First-principles data

With r²SCAN, we obtain for AgP2O6 in Pmc2_1 a volume of 18.0 Å³ per atom.

Calculations on GdLa2O4Br in P4/mmm with r2SCAN+rVV10 yield a volume of 18.8 Å³ per atom.